K$_3$Ba$_3$AsP$_2$ (space group Imm2, No. 44) / r2SCAN+rVV10 / net magnetization 0.00 Bohr magnetons per atom
AcAl$_2$ (space group P6$_3$/mmc, No. 194) / r2SCAN / net magnetization 0.00 Bohr magnetons per atom
MgNiZnSn (space group F-43m, No. 216) / r2SCAN / net magnetization 0.00 Bohr magnetons per atom
ordered GeTe$_{0.5}$Se$_{0.5}$ (space group R3m, No. 160) / r2SCAN+D4 / net magnetization 0.00 Bohr magnetons per atom